Calculated properties

r2SCAN+rVV10 predicts that a lone rhodium adatom at an A step on Rh(111) whose edge has titanium in every second site (remark: this method missed its lab check on barriers; the program warned about an electronic state; the slab's magnetism may be an artefact; the added element's arrangement is assumed) has a hopping barrier along the step's foot of 0.853 eV.